Simulation summary

crystal & case & method & remark & result \\
\hline
amorphous phase of In-Ga-Zn-O with 1:2:1 cation stoichiometry & Zn atom (bonded to 5 O; 3.44 Å from the defect) at an O vacancy holding one H (charge +1; as H on metal; the missing O was bonded to 1 In, 2 Ga and 1 Zn; nearest metals Zn at 1.9 Å, In at 2.0 Å, Ga at 2.4 Å, Ga at 2.9 Å and Ga at 3.2 Å) & DFT (r2SCAN) & not checked against measurements; a learned potential made the glass; includes a lasting rearrangement of the glass; without the cell's charged background, about 0.2 eV higher per unit of positive charge; with the core hole its sign may differ & Zn 1s BE shift (initial state only) vs. mean Zn BE of the defect-free film 0.05 eV; initial-state Zn 1s core-level binding energy shift relative to the same atom in the defect-free structure 0.17 eV \\
pristine rhodium (111) substrate & C atom (bonded to 3 H and Si; one of 2 alike) of intact adsorbed SiMe2(NMe2)2, θ = 1.01 nm⁻² & r2SCAN ΔSCF on r2SCAN+rVV10 geometries & its lab check passed, but had no case like this; the hole is probably overscreened in this small cell & E$_B$(C 1s) (E$_F$ = 0, calibrated to one experimental line) 284.49 eV \\